{"compound": "a-Hf2Si2O5N2", "system": "reaction Hf-N + H2O → Hf-OH + H-N of one molecule with one Hf-N bond, at one 2.08 Å bond picked for a low transition state and for a low product, with the attacked Hf bonded to 3 N and 2 O, and the leaving N to 1 Si and 2 Hf at angles of 97° and 117° to the bond, at the transition state", "method": "r²SCAN+rVV10", "remark": "a learned potential made the glass; other bonds change too; the attacked bond doesn't fully break", "Bader charge on the attacked Hf atom [e]": 2.46, "Bader charge on the leaving N atom [e]": -1.94, "Bader charge on the O atom of the molecule [e]": -1.32, "Bader charge of the transferred hydrogen [e]": 0.54}